Simulation summary

When IrNi3Ru6Al2 [P3m1] is calculated with r2SCAN, the electronic DOS in a window of about ±0.4 eV centered on the Fermi energy is 1.185 states/eV per atom.
When Ag3Rh3Ir6Al4 [Cm] is calculated with LDA, the electronic DOS in a window of about ±0.4 eV centered on the Fermi energy is 0.859 states/eV per atom.
When HfZrIn6 [P4/nmm] is calculated with SOGGA, the electronic DOS in a window of about ±0.4 eV centered on the Fermi energy is 0.327 states/eV per atom.
When LuSe5 [Cmcm] (at 1.5 GPa) is calculated with r2SCAN+D3(BJ), the electronic DOS in a window of about ±0.4 eV centered on the Fermi energy is 0.449 states/eV per atom.
When Nb6MoCu5 [Immm] is calculated with TPSS, the electronic DOS in a window of about ±0.4 eV centered on the Fermi energy is 0.779 states/eV per atom.
When WSi2 [Pnma] (-0.8% biaxial strain in the (001) plane) is calculated with mBEEF, the electronic DOS in a window of about ±0.4 eV centered on the Fermi energy is 0.099 states/eV per atom.
We ran LDA on Rh3Ni3Ru2Al8 [P4/mmm] (P4/mmm order with 50% unlike pairs) and found that its electronic DOS in a window of about ±0.4 eV centered on the Fermi energy is 0.349 states/eV per atom.
When Hf2TiVO8 [Pmm2] (-1.6% uniaxial strain along [010]) is calculated with r2SCAN, the electronic DOS in a window of about ±0.4 eV centered on the Fermi energy is 0.138 states/eV per atom, the electron spin polarization in an energy window around E_F is 99.08 %, the highest spin moment of any atom is 1.034 Bohr magnetons, the strain-induced change in total energy is 2.959 meV atom⁻¹ and the applied uniaxial stress (σ > 0 for tension) is -4.643 GPa.
When W4CoGaS8 [F-43m] is calculated with BEEF-vdW, the electronic DOS in a window of about ±0.4 eV centered on the Fermi energy is 0.536 states/eV per atom.
We ran PBEsol on Ta5Nb5Mn2 [Pmm2] (Pmm2 order with 52% unlike pairs) and found that its electronic DOS in a window of about ±0.4 eV centered on the Fermi energy is 1.020 states/eV per atom and its energy per atom referenced to the Pmmm atomic arrangement is 7.082 meV atom⁻¹.
We ran TASK on HfIr6Sn [Amm2] and found that its electronic DOS in a window of about ±0.4 eV centered on the Fermi energy is 0.667 states/eV per atom.
We ran MVS on Mg3Au2Hg2Sb4 [P-3m1] (remark: doubtful: the average over energy may be far from the value at the Fermi level itself, and can even change the other way) and found that its electronic DOS in a window of about ±0.4 eV centered on the Fermi energy is 0.231 states/eV per atom.
When InGaAl4P2As4 [C2/m] is calculated with HSE06, the electronic DOS in a window of about ±0.4 eV centered on the Fermi energy is 0.302 states/eV per atom.
We ran r2SCAN+rVV10 on C4N5S3 [P-1] (at 1.5 GPa) and found that its electronic DOS in a window of about ±0.4 eV centered on the Fermi energy is 0.161 states/eV per atom.
When HfCoGe [Pnma] (+0.5% uniaxial strain along [010]) is calculated with PBEsol, the electronic DOS in a window of about ±0.4 eV centered on the Fermi energy is 0.704 states/eV per atom, the strain-induced change in total energy is 0.214 meV atom⁻¹ and the applied uniaxial stress (σ > 0 for tension) is 0.904 GPa.
We ran r2SCAN on Cu2ZnGeS4 [Ama2] and found that its electronic DOS in a window of about ±0.4 eV centered on the Fermi energy is 0.301 states/eV per atom.
When Ba4IrS6 [R-3c] is calculated with PBEsol, the electronic DOS in a window of about ±0.4 eV centered on the Fermi energy is 0.555 states/eV per atom.
When Ta3AgAu [Fmm2] (I4mm order) is calculated with r2SCAN, the electronic DOS in a window of about ±0.4 eV centered on the Fermi energy is 0.558 states/eV per atom.
When Zr4HfAlN6 [C2/m] (+1% biaxial strain in the (001) plane) is calculated with LDA, the electronic DOS in a window of about ±0.4 eV centered on the Fermi energy is 0.280 states/eV per atom.
When Y5Sn3N8 [R-3m] is calculated with HSE06, the electronic DOS in a window of about ±0.4 eV centered on the Fermi energy is 0.403 states/eV per atom.
We ran BLYP on TiSn2 [Fddd] and found that its electronic DOS in a window of about ±0.4 eV centered on the Fermi energy is 0.749 states/eV per atom.
We ran PBEsol on Au4SnGeSb2 [Imma] (Imma order with 46% unlike pairs) and found that its electronic DOS in a window of about ±0.4 eV centered on the Fermi energy is 0.410 states/eV per atom and its energy per atom referenced to the P2/m atomic arrangement is 1.314 meV atom⁻¹.
We ran PBEsol on HfTi2PdNi3P4 [Pm] and found that its electronic DOS in a window of about ±0.4 eV centered on the Fermi energy is 0.378 states/eV per atom.
We ran PBEsol on Ag2Cu2O3 [I4_1/amd] (remark: doubtful) and found that its electronic DOS in a window of about ±0.4 eV centered on the Fermi energy is 0.438 states/eV per atom and its highest spin moment of any atom is 0.090 Bohr magnetons.